formula & space group & system & functional & remark & result \\
\hline
CH2CO* fragmentation step giving CH2* + CO* on an Ir(211) slab & - & - & harmonic transition-state theory on r2SCAN+rVV10//rev-vdW-DF2 & the same calculation in rev-vdW-DF2 missed its lab check on barriers; the saddle is mainly another motion than the bond's breaking & log10 of the rate constant of the forward reaction in s⁻¹ at 200 °C 12.6; log10 of the rate constant of the forward reaction in s⁻¹ at 300 °C 12.6; log10 of the rate constant of the forward reaction in s⁻¹ at 400 °C 12.6; log₁₀(k_−1/s⁻¹), reverse step, per site with θ = 1 for each reacting adsorbate, T = 300 °C -0.7; base-10 logarithm of the reactive sticking coefficient at 300 °C 0.0 \\
polar orthorhombic (Pca21) ZrO2 with In on 3.12% of the cation sites and Nb on 3.12% of the cation sites & - & stress-free, one quasi-random Zr30InNbO64 cell, uniform polarization reversal through the tetragonal structure & DFT-PBEsol & not checked against measurements & polarisation switching barrier 39.0 meV per formula unit; end-point energy difference of the switching path (final minus initial) at fixed dopant arrangement -0.7 meV per formula unit; half the switched polarization along c 54.2 μC/cm2 \\
amorphous InGaZnO4 with 6.9 OH per nm² & - & bis(ethylcyclopentadienyl)ruthenium adsorbed on a full inhibitor layer of butanethiol (bound by BuSH + OH* → C4H9S* + H2O; 5.2 per nm²), less one molecule per cell,, 1.16 nm² cell & optB88-vdW//r2SCAN+rVV10 & not checked against measurements; one patch of a glass that a learned potential made; the slab has a lower form & E_ads of the molecule (negative = bound) -0.98 eV \\
the reaction ZnF* + H* → Zn* + HF* on W(110) & - & - & harmonic transition-state theory on r2SCAN+rVV10//rev-vdW-DF2 & the same calculation in rev-vdW-DF2 missed its lab check on barriers; the saddle is only one stage's, and another may be higher; DFT didn't follow the whole path & log10 k_fwd (s⁻¹ per site, unit coverages) at 200 °C -3.0; log10 k_fwd (s⁻¹ per site, unit coverages) at 300 °C -0.1; log10 k_fwd (s⁻¹ per site, unit coverages) at 400 °C 2.0; log₁₀(k_−1/s⁻¹), reverse step, per site with θ = 1 for each reacting adsorbate, T = 300 °C 12.6 \\
isolated TiO2(001) slab of 6 cation layers cleaved from bulk anatase (I41/amd) & - & oxygen added in peroxide form, 2 O per side in a 57 Å² (2×2) cell & r2SCAN+rVV10 & not checked against measurements & (d_1,2 − d_bulk)/d_bulk for cation planes numbered from the surface (mean over both sides of the slab) -0.9 %; (d_2,3 − d_bulk)/d_bulk for cation planes numbered from the surface (mean over both sides of the slab) 0.2 %; (d_3,4 − d_bulk)/d_bulk for cation planes numbered from the surface (mean over both sides of the slab) -0.1 % \\
Rh(111)/W(110)/Rh(111) heterostructure (fcc/bcc/fcc, 2 atomic planes of W) & - & lowest layer named first, shared in-plane supercell holding 6:5:6 surface cells, peak strain 2.6%, angle between close-packed rows across the lower interface 19°, across the upper 19°, metal on both sides oriented alike & r2SCAN + Landauer transport & this method missed its lab check on sharp joins of pure metals; an idealized interface; it has moments that may be an artifact & resistance–area product (RA) 1.35 fΩ m²; average probability of electron reflection 75.1 %; specific Landauer conductance (per unit area) 0.5570 ×10¹⁵ S/m² \\
an O vacancy with 2 N in place of 2 O beside it near the interface of amorphous HfO2 on amorphous In2O3 & - & 5.4 Å into the amorphous HfO2 from interface 1 & TASK & one site in one model; one charge is only metastable; a nearby site is lower; a lower state of another sort isn't counted; includes a wider rearrangement of the stack; the same calculation in HSE06 missed its lab check & (+2/+1) charge transition level above the a-In2O3 VBM 3.56 eV \\
aqueous cleavage of the Si-O bond of Si(CH3)(OH)2-OSiH3 (a cluster model of a low-k organosilicate) by water (helped by H2PO4⁻) & - & 1 M etchant, 3 more waters treated explicitly, associative channel & ωB97M-V/SMD//B3LYP-D4 & this method missed its lab check & effective activation Gibbs energy at 25 °C (maximum rise above the lowest preceding minimum, reactants included) 81.7 kJ/mol; log10(k_Eyring/s⁻¹) per bond at 25 °C with 1 mol/L etchant -1.5; log_10 of the per-bond second-order Eyring rate constant (M⁻¹ s⁻¹) at 25 °C in the dilute limit -1.5 \\
Cl-doped stepped Rh(211) (one substitutional dopant in the top plane) & - & off-site relaxation of Cl & RPBE on rescaled rev-vdW-DF2 geometries & the same calculation in rev-vdW-DF2 missed its lab check on pure metals & formation energy of substitutional Cl on the Rh site relative to HCl(g) − 1/2 H2(g) and Rh(s) -0.75 eV; E_segr from a like site at 4.5 Å depth to this site (negative if exothermic) -4.72 eV \\
MeSO3H adsorbed on TiN(111), with a full layer of O in the places of the next N & - & coverage 1.08 per nm², intact & vdW-DF2 & not checked against measurements; an idealized termination; at best metastable, as a reacted form is lower in r2SCAN+rVV10; a bond of the surface opens & E_ad (negative values indicate attraction to the surface) -1.33 eV \\
NiAl & Pm-3m, no. 221 & freestanding 1.29-nm-thick (100)-oriented thin film, 9 atomic planes, Al termination on each side, ordered N adsorption on the top surface at 6.1 atoms nm⁻², [011] transport at 300 K & RPBE on rescaled r2SCAN geometries & not checked against measurements & ballistic-limit G/W (chemical potential shift Δμ = -0.2 eV) 14.1 G₀/nm; ballistic-limit G/W (chemical potential shift Δμ = -0.1 eV) 14.0 G₀/nm; ballistic-limit G/W (chemical potential shift Δμ = +0.1 eV) 15.0 G₀/nm; ballistic-limit G/W (chemical potential shift Δμ = +0.2 eV) 14.8 G₀/nm \\
pristine Cu(111) & - & reaction Hhfac → C5HF6O2* + H* (by C-H scission; Hhfac = hexafluoroacetylacetone (enol)), surface cell area 0.88 nm² & RPBE//r2SCAN+rVV10 & r2SCAN+rVV10 missed its lab check on barriers & activation barrier from the adsorbed state 0.77 eV; apparent barrier (transition state vs. separated reactants) 2.63 eV \\